Calculated properties

Y2PdGa7 in P4mm, neutral hydrogen in an interstitial position, 30-atom supercell, referenced to the pure elements
functional: BEEF-vdW
remark: doubtful: it includes the strain energy of another functional's geometry
E_f: 0.93 eV

Ga2Al5As7 in Imm2, neutral O interstitial, 28-atom cell, from the pure elements
functional: LAK
remark: doubtful: it includes the strain energy of another functional's geometry
E_f: -1.70 eV

MgZnSe2 in P3m1, neutral zinc vacancy (site 2 of 3), 36-atom supercell, referenced to the pure elements
functional: PBEsol+D3(BJ)
remark: doubtful: it includes the strain energy of another functional's geometry
E_f: 3.55 eV

Y3PdZn3Si2 in P31m, neutral zinc vacancy, 27-atom supercell, referenced to the pure elements
functional: DFT (r2SCAN)
E_f: 1.60 eV

Ba4SrSn3O12 in Im-3m, neutral Sn interstitial, 40-atom cell, from the pure elements
functional: hybrid DFT (HSE06)
remark: doubtful: it includes the strain energy of another functional's geometry
E_f: -5.06 eV

ilmenite-type cadmium metastannate, neutral cadmium vacancy, 40-atom supercell, referenced to the pure elements
functional: BEEF-vdW
remark: doubtful: it includes the strain energy of another functional's geometry
E_f: 5.54 eV

Ba2TiRuO6 in P4/mmm, neutral O interstitial, 30-atom cell, from the pure elements
functional: DFT (PBEsol)
remark: doubtful
E_f: 2.14 eV

Hf6NbC7 in R-3m, neutral hafnium vacancy (site 1 of 3), 42-atom supercell, referenced to the pure elements
functional: OFR2
remark: doubtful: it includes the strain energy of another functional's geometry
E_f: 8.18 eV

Cu5AlP in P4/mmm, neutral Al vacancy, 28-atom cell, from the pure elements
functional: hybrid DFT (HSE06)
remark: doubtful: it includes the strain energy of another functional's geometry
E_f: 1.69 eV

Ni2CuAl5 in R3m, neutral aluminum antisite on the nickel site (6-fold site), 32-atom supercell, referenced to the pure elements
functional: DFT (r2SCAN)
E_f: 1.17 eV

arsenic(II) sulfide in P2_12_12_1, neutral native sulfur interstitial, supercell size: 32 atoms, chemical potential limit: As-rich
functional: rVV10
E_f: 0.09 eV

CsHSe in R3m, neutral native hydrogen interstitial, 36-atom supercell, referenced to the pure elements
functional: r2SCAN+D3(BJ)
remark: doubtful: it includes the strain energy of another functional's geometry
E_f: 1.27 eV

CaMgP in I4/mmm, neutral magnesium vacancy, 30-atom supercell, referenced to the pure elements
functional: rVV10
remark: doubtful: it includes the strain energy of another functional's geometry
E_f: 0.61 eV

Sr2HfPtO6 in C2/m, neutral oxygen vacancy (5-fold site), 30-atom supercell, referenced to the pure elements
functional: SevenNet-0 (machine-learned potential)
E_f: 3.10 eV

Ca3Cu2Zn2P4 in P-3m1, neutral P vacancy (3-fold site), 33-atom cell, from the pure elements
functional: DFT (PBEsol)
E_f: 4.18 eV

Mg3Y2Si3N8 in Pm, neutral magnesium vacancy (site 2 of 2), 32-atom supercell, referenced to the pure elements
functional: DFT (r2SCAN)
E_f: 4.91 eV